Calculated properties

clean α-Al₂O₃(0001) surface, surface Al atom (bonded to 3 O, and to F of the adsorbate; 0.3 Å above the adsorbate-free surface's top heavy atom) beside intact adsorbed MoF6, at a coverage of 0.73/nm²; PBEsol ΔSCF on r2SCAN+rVV10 geometries (remark: its lab check passed, but had no case like this; partly dissociated, with a bond stretched by over 18%; at best metastable, as a reacted form is lower; a bond of the surface opens); aluminum 2p3/2 core-electron binding energy shift (ΔCEBE) from the same level in the substrate 0.06 eV